r²SCAN run on LaScZn10 [#47] finished: wavelength of the dip in reflectivity = 540 nm, reflectance at the dip = 56 %
r2SCAN+U run on BiCrGeO5 [P-1] finished: stiffness matrix element C11 = 187 GPa, stiffness matrix element C12 = 83.1 GPa, stiffness matrix element C13 = 70.8 GPa, stiffness matrix element C22 = 247 GPa, stiffness matrix element C23 = 83.2 GPa, stiffness matrix element C33 = 207 GPa
r²SCAN run on Ba2IrF8 [#12] finished: magnetic moment per atom = 0.0 μB/atom
r2SCAN shifted to the HSE06 gap run on Ba2TaO3N [#63] finished: calculated energy difference ΔE (absorption onset minus band gap) = 0.00 eV, energy at which direct absorption first reaches 10 per micrometre = 4.06 eV, limiting efficiency of a 0.5-micrometre-thick solar cell based on the direct absorption spectrum = 22.8 %